Calculated properties

When the F-decorated V_N near the interface between SiO2 and GaN(1-100) (within GaN, 0.5 Å from interface no. 1) is calculated with DFT (r2SCAN) (remark: one site in one model; the defect moves or rebonds away from this site; includes a wider rearrangement of the stack; not checked against measurements), the binding energy (positive if bound) relative to a free F atom (Fermi level at the VBM of GaN) is 3.29 eV. When a Si dangling bond (backed by two O and one Si) with added F near the interface of SiO2 on Si(001) (model 2) (0.9 Å into the amorphous SiO2 from interface 1) is calculated with HISS (remark: one site in one model; the defect moves or rebonds away from this site; the site was built around H, so may be tight; a lower structure may be missing; not checked against measurements), the binding energy (positive if bound) relative to a free F atom (Fermi level at the VBM of Si) is 4.59 eV, the binding energy (positive if bound) relative to a free F atom (Fermi level at mid-gap of Si) is 5.29 eV and the binding energy (positive if bound) relative to a free F atom (Fermi level at the CBM of Si) is 6.00 eV.